crystal  symmetry  case  method  out-of-plane strain normal to (001) [%]
W3MoCu2Al10  P4/mmm  +0.5% biaxial strain in the (001) plane  r2SCAN  -0.220